Formula & Symmetry & Theory & Result \\
\hline
VTiCrO6 & P4_2nm & r²SCAN+U & avg. Bader vol. (Cr) 7.5 Å^3; avg. Bader vol. (Ti) 6.8 Å^3; avg. Bader vol. (V) 6.2 Å^3; avg. Bader vol. (O) 11.6 Å^3 \\
Ga2PtIr & P4/mmm & r²SCAN & number of 5d electrons per iridium atom in filled states 8.1; occupied Ir 5d band center relative to the Fermi level -3.34 eV; number of 5d electrons per platinum atom in filled states 9.0; occupied Pt 5d band center relative to the Fermi level -4.06 eV; number of 4s electrons per gallium atom in filled states 1.0; occupied Ga 4s band center relative to the Fermi level -8.28 eV \\
Sr2MgAu & Amm2 & r²SCAN & luminous transmittance T_lum for a 10 nm thin film 52 %; width of the hyperbolic region 0.00 eV; absorptive part ε2 of the interband dielectric function averaged from 800 to 2500 nm 38 \\
Y2Au3GaAl4 & P-4m2 & r²SCAN & number of 4d electrons per yttrium atom in filled states 2.1; occupied Y 4d band center relative to the Fermi level -2.27 eV; number of 5d electrons per gold atom in filled states 9.5; occupied Au 5d band center relative to the Fermi level -5.77 eV; number of 4s electrons per gallium atom in filled states 1.0; occupied Ga 4s band center relative to the Fermi level -7.08 eV \\